DFT results

MACE-MPA-0+D3(BJ) (machine-learned potential) predicts that SnHgAg2S2Se2 (Fmm2, No. 42) has an energy of formation of -0.25 eV per atom.
DFT (PBEsol) predicts that CuAl2Se3Br (Cm) has an energy of formation of -0.75 eV per atom.
MS2 gives double perovskite TaAlSr2O6 an energy of formation of -3.26 eV per atom.
mBEEF predicts that Ca3Si5 (P-62m, No. 189) has an energy of formation of -0.34 eV per atom.
HSE06 hybrid DFT predicts that Ni4Se3O (I-42m, No. 121) has an energy of formation of -0.48 eV per atom.
rSCAN predicts that Ta3Zr3SiAs2 (P-62m, No. 189) (remark: doubtful: it includes the strain energy of another functional's geometry) has an energy of formation of -0.78 eV per atom.
HSE06 hybrid DFT predicts that FeGaSi (F-43m) (remark: doubtful: a missing or small moment may come from starting with too little spin, or none) has an energy of formation of 0.47 eV per atom.
HSE06 hybrid DFT predicts that LiAuSn (P63/mmc) (remark: doubtful: it includes the strain energy of another functional's geometry) has an energy of formation of -0.41 eV per atom.
optPBE-vdW predicts that RhTi3 (Cmcm, No. 63) has an energy of formation of -0.45 eV per atom.
HSE06 hybrid DFT gives PdCu4Au (F-43m, No. 216) an energy of formation of -0.07 eV per atom.
PET-MAD-S 1.6 (machine-learned potential) predicts that HgCd2Mg3Te6 (P3m1, No. 156) has an energy of formation of -0.77 eV per atom.
MACE-MPA-0 (machine-learned potential) gives ordered KSnP0.5Sb0.5 (P3m1, No. 156) an energy of formation of -0.33 eV per atom.
DFT (PBEsol) gives ordered La2Cr2Se0.5S0.5 (C2/m, No. 12) (remark: not the ground state; doubtful) an energy of formation of -0.41 eV per atom.
rVV10 predicts that Ge4MgSSe4 (R3m) (remark: doubtful: it includes the strain energy of another functional's geometry) has an energy of formation of -0.46 eV per atom.
HSE06 hybrid DFT gives CdCaSrAsSb (Cmc21, No. 36) an energy of formation of -1.03 eV per atom.
PET-MAD-S 1.6+D3(BJ) (machine-learned potential) predicts that YFI2 (P63/mmc) has an energy of formation of -2.77 eV per atom.
HSE06 hybrid DFT predicts that AgAuZr4 (P4/mmm, No. 123) has an energy of formation of -0.28 eV per atom.
DFT-LDA predicts that ordered In1.5Al0.5NAs (R3m, No. 160) (remark: doubtful: it includes the strain energy of another functional's geometry) has an energy of formation of -0.11 eV per atom.
DFT (PBEsol) gives ordered Mg0.5Cd0.25Zn0.25O (P4mm, No. 99) an energy of formation of -1.92 eV per atom.
rVV10 gives Ge4S7O (Cm) an energy of formation of -0.39 eV per atom.
LAK gives SnGaTi4 (P-6m2, No. 187) (remark: doubtful: it includes the strain energy of another functional's geometry) an energy of formation of -0.31 eV per atom.
rVV10 predicts that Pt4Se7S (P3m1) has an energy of formation of -0.36 eV per atom.
DFT-LDA gives Ag2LaLi (R-3m, No. 166) an energy of formation of -0.21 eV per atom.
r²SCAN+D3(BJ) predicts that Li2CaS2 (P-3m1, No. 164) has an energy of formation of -1.98 eV per atom.